DFT results

A pair of substitutional aluminum (replacing ruthenium) and interstitial carbon atoms in ruthenium (P6_3/mmc) (96-site cell, d_pair = 4.51 Å, 1 host neighbor in common, CN(C–Ru) = 6) was studied in RPBE on rescaled r2SCAN geometries (remark: not checked against measurements; the interaction reaches far, so further shells and periodic images may matter), where its binding energy (positive if they attract) equals 0.085 eV.
Si-C cleavage by OH⁻(aq) in SiF3-CH(SiH3)2 (cluster model for SiC or SiCO) (microsolvated by 3 extra waters, 1 mol/L etchant, associative route) was studied in LC-ωPBE-D3(BJ)/SMD//B3LYP-D4 (remark: this method missed its lab check), where its Gibbs energy barrier at 25 °C (largest rise from the reactants or any minimum reached first) equals 137.9 kJ/mol and its log10 of the Eyring rate per bond in s⁻¹ (25 °C, 1 mol/L of etchant) equals -11.4.
Si0.5Ge0.5(100)-(2×1) with one H per dimer atom, after adsorption of 3.3 HCl per nm² (surface area of 1.23 nm² per cell) was studied in rev-vdW-DF2//r2SCAN+rVV10 (remark: a rebuilt layer, which a real surface needn't reach; one random arrangement of the alloy; r2SCAN+rVV10 missed its lab check on level shifts), where its shift of the vacuum level from the unmodified surface (against the potential deep in the slab) equals 0.44 eV.
Within r2SCAN+rVV10, an inhibitor layer of trimethoxy(phenyl)silane (bound by SiPh(OMe)3 → SiC8H11O2* + CH3O*) on clean TiN(100) (1.78 nm² periodic slab, molecular surface concentration 0.6 nm⁻²) is found to have a fraction of the surface covered by the molecules' van der Waals spheres of 0.41, a diameter of the widest opening of 8.5 Å and a mean height of the molecules' top atoms above the surface of 4.1 Å.
CC(O)O* → CO2* + C* on Cu(111) was studied in rev-vdW-DF2 (remark: this method missed its lab check), where its activation barrier from the adsorbed reactant equals 0.76 eV.
An O atom (bonded to 1 Ga and 2 Zn; 1.76 Å from the defect) at interstitial H (charge +1; as a hydroxyl; nearest metals Zn at 2.3 Å, Zn at 2.4 Å, Zn at 2.5 Å, Zn at 2.7 Å and Zn at 3.0 Å) in amorphous Ga-Zn oxide (Ga:Zn = 1:5) was studied in LAK on r2SCAN geometries (remark: such values missed their lab check; a learned potential made the glass), where its quadrupole coupling C_Q of ¹⁷O equals -3.71 MHz.
Within HISS, In on Al's site near the interface of amorphous Al2O3 on amorphous InGaZn4O7 (0.2 Å into the amorphous InGaZn4O7 from interface 1, at a site bonded to 5 O, Fermi level at the VBM of amorphous InGaZn4O7, against tetragonal In and fcc Al) (remark: one site in one model; a hybrid's energy for a metal is a doubtful reference; not checked against measurements) is found to have a formation energy (charge 0) of 3.80 eV.
Within r²SCAN, zinc blende Ga0.75Sc0.25N doped with 12.5% Lu on the cation sites (σ = 0, single SQS configuration, Ga30Sc12Lu6N48) (remark: not checked against measurements) is found to have an energy relative to the wurtzite phase of 72.6 meV per formula unit.
Within LAK + Boltzmann transport with a constant mean free path, MoNi3 (Pmmn) (r2SCAN structure, axes a < c < b) (remark: the same calculation in r2SCAN missed its lab check; a component's sign depends on the scattering that is assumed; so anisotropic that a polycrystal's value can lie far from the mean) is found to have an ordinary weak-field Hall coefficient at 295 K (negative if electron-like) (field along a) of 0.366 ×10⁻¹⁰ m³/C, an ordinary weak-field Hall coefficient at 295 K (negative if electron-like) (field along b) of 1.50 ×10⁻¹⁰ m³/C, an ordinary weak-field Hall coefficient at 295 K (negative if electron-like) (field along c) of -0.067 ×10⁻¹⁰ m³/C and an ordinary weak-field Hall coefficient at 295 K (negative if electron-like) (averaged over directions) of 0.600 ×10⁻¹⁰ m³/C.
Within r²SCAN, wurtzite GaN with Ca on 16.7% of the cation sites and Hf on 16.7% of the cation sites ((0001) film at -2% biaxial strain, one quasi-random Ga32Ca8Hf8N48 cell) (remark: not checked against measurements) is found to have a static permittivity perpendicular to c (at fixed strain) of 10.76 and a static permittivity along c (at fixed strain) of 12.69.
Hf0.5Zr0.5O2, tetragonal, S.G. P42/nmc, cation sites 12.5% La and 6.25% W (σ = 0, single SQS configuration, Hf13Zr13La4W2O64) was studied in DFT-LDA (remark: not checked against measurements; the tetragonal cell is distorted, and is tetragonal only on average), where its mean optical permittivity equals 5.38.
Within r2SCAN on r2SCAN+rVV10 geometries, a C atom (bonded to 3 H and Al; one of 3 alike) of intact adsorbed AlMe3 on CH3-functionalized a-SiO2 with 4.1 Si-CH3 sites per nm² (at a coverage of 0.69/nm²) (remark: one small patch, and a learned potential made the glass; at best metastable, as a reacted form is lower) is found to have a Bader charge of C (ground state) of -0.69 e, a Bader charge of C (with the core hole, counting its charge) of -1.33 e, an adsorbate's gain of Bader electrons with the core hole (which overstates the charge transfer) of 0.06 and a range of the initial-state C 1s shifts over the like atoms (highest less lowest) of 0.13 eV.